## fluorinated monoclinic HfO2(-111), with 18.3 F per nm², F atom (bonded to W; F-W 1.82 Å) of intact adsorbed WF6, coverage 0.76 per nm²
r2SCAN+rVV10 results
remark: the surface is metastable, as it has a lower form; a bond of the surface opens
height above the topmost non-hydrogen atom of the adsorbate-free surface: 3.7 Å